Computed values

| Compound | Symmetry | System | Method | Remark | Result |
|---|---|---|---|---|---|
| Al3Sc2YN6 | C2/m, no. 12 | biaxially strained by +2% in the (001) plane, cell otherwise fixed | GGA-PBEsol | - | hole eff. mass (directional harmonic avg.) 0.461 m_e; total energy per atom referenced to zero strain 12.92 meV per atom; mean in-plane stress σ_∥ (positive = tensile) 9.627 GPa |
| AlScY2N4 | R-3m, no. 166 | ordered R3m structure with 40% unlike-atom pairs | GGA-PBE | doubtful: it includes the strain energy of another functional's geometry | E_rel (reference: R3m ordering, 20% unlike pairs) -7.125 meV per atom |